Co6HfGe4Si2 in P312, Pb replacing Ge (site 1 of 3), substitution level 1/12 | HSE06 (remark: doubtful: the cells may differ in a second way, such as a distortion that only some of them made, so their differences needn't come from the stated change) | electronic density of states near the Fermi level (within about 0.4 eV) 0.305 states/eV per atom
C15 Cr2Nb in Fd-3m, Sn replacing Nb, substitution level 1/8 | TPSS | electronic density of states near the Fermi level (within about 0.4 eV) 0.954 states/eV per atom
Nb2V3Fe in R-3m, Mn substituting for Fe, 1 in 4 | HSE06 | electronic density of states near the Fermi level (within about 0.4 eV) 0.449 states/eV per atom
Ba2IrCu in R3m | r²SCAN+rVV10 | electronic density of states near the Fermi level (within about 0.4 eV) 0.648 states/eV per atom
FeNbB4 in P6/mmm, Cr replacing Fe, substitution level 1/4 | LDA | electronic density of states near the Fermi level (within about 0.4 eV) 0.391 states/eV per atom | degree of spin polarisation around EF -18.37 % | cell spin magnetic moment 3.531 μ_B | maximum local spin moment 1.555 μ_B
Cr5V3 in Im-3m, Ni replacing Cr (next to 8 Cr), substitution level 1/20 | PBEsol | electronic density of states near the Fermi level (within about 0.4 eV) 0.803 states/eV per atom
SrAuZnSi2 in I-4m2, neutral Au vacancy, 25-atom cell | PBEsol | electronic density of states near the Fermi level (within about 0.4 eV) 0.262 states/eV per atom
ordered CoNi3Si0.5Ge1.5 in Pm, neutral missing Co atom (next to 5 Ge and 8 Ni), simulation box of 24 atoms | HSE06 | electronic density of states near the Fermi level (within about 0.4 eV) 0.318 states/eV per atom
Al3Pd4Y in R-3m, neutral missing Al atom (7-fold site), simulation box of 32 atoms | r²SCAN | electronic density of states near the Fermi level (within about 0.4 eV) 0.413 states/eV per atom
cubic palladium diselenide, Zn replacing Pd, substitution level 1/8 | TASK | electronic density of states near the Fermi level (within about 0.4 eV) 0.509 states/eV per atom
Au5Sn in R32, Pb substituting for Au (next to 9 Au and 3 Sn), 1 in 20 | SG4 (remark: doubtful) | electronic density of states near the Fermi level (within about 0.4 eV) 0.292 states/eV per atom
Al3W in Pmm2, neutral missing Al atom (site 2 of 3), simulation box of 32 atoms | HISS | electronic density of states near the Fermi level (within about 0.4 eV) 0.237 states/eV per atom
AlCdAg2Te4 in C2 | PBEsol | electronic density of states near the Fermi level (within about 0.4 eV) 0.496 states/eV per atom
AlZnPdTi in F-43m, neutral missing Al atom, simulation box of 32 atoms | SCAN+rVV10 | electronic density of states near the Fermi level (within about 0.4 eV) 0.393 states/eV per atom
AlPd2 in Pnma, Au replacing Pd (site 2 of 2), substitution level 1/16 | r²SCAN | electronic density of states near the Fermi level (within about 0.4 eV) 0.333 states/eV per atom
χ-Co3W, Mg replacing Co, substitution level 1/18 | HISS (remark: doubtful: the cells may be in different spin or electronic states, so their differences needn't come from the stated change) | electronic density of states near the Fermi level (within about 0.4 eV) 0.378 states/eV per atom | degree of spin polarisation around EF 28.24 %
Cu4Pd3 in R-3, Zn replacing Pd, 16.7% Zn doping | MS-B86bl (remark: doubtful: the average over energy may be far from the value at the Fermi level itself, and can even change the other way) | electronic density of states near the Fermi level (within about 0.4 eV) 0.422 states/eV per atom
ordered MoSe1.5Te0.5 in Pm, neutral missing Mo atom (next to 2 Mo, 5 Se and 1 Te), simulation box of 24 atoms | HSE06+D3(BJ) (remark: doubtful: the average over energy may be far from the value at the Fermi level itself, and can even change the other way) | electronic density of states near the Fermi level (within about 0.4 eV) 0.099 states/eV per atom
BaCa2LaAg4 in R-3m, Sr substituting for Ba, 1 in 4 | SOGGA | electronic density of states near the Fermi level (within about 0.4 eV) 0.713 states/eV per atom
Ni2CoMgC in P4/mmm | r²SCAN | electronic density of states near the Fermi level (within about 0.4 eV) 0.602 states/eV per atom
MoRbBr6 in R-3m | LDA | electronic density of states near the Fermi level (within about 0.4 eV) 0.572 states/eV per atom | degree of spin polarisation around EF 57.67 % | maximum local spin moment 0.869 μ_B
Ta5Ti3C8 in R3m, Nb substituting for Ta (site 3 of 5), 6.67% Nb | PBEsol | electronic density of states near the Fermi level (within about 0.4 eV) 0.288 states/eV per atom
Rh2LaB2N in I4/mmm, Cl replacing N, substitution level 1/5 | HISS | electronic density of states near the Fermi level (within about 0.4 eV) 0.161 states/eV per atom
LaYBC2 in I4mm, neutral B-on-C antisite (site 2 of 2), 25-atom cell | SCAN+rVV10 | electronic density of states near the Fermi level (within about 0.4 eV) 0.271 states/eV per atom